{"formula": "BN", "case": "N-site Ge in a sheet, 1 in 16", "xc": "TPSS", "VBM depth below vacuum [eV]": 5.20}
{"formula": "GeBi2Te4", "sg": "R3m, No. 160", "case": "two-dimensional (2D) nanosheet, 1 layer", "xc": "rev-vdW-DF2", "remark": "doubtful", "VBM depth below vacuum [eV]": 5.42}